crystal & theory & largest lasting moment of a d shell in the paramagnet [μB] & largest instantaneous moment of a d shell [μB] \\
\hline
3R-MoSe$_{2}$ & PBEsol+DMFT & 0.000 & 1.757 \\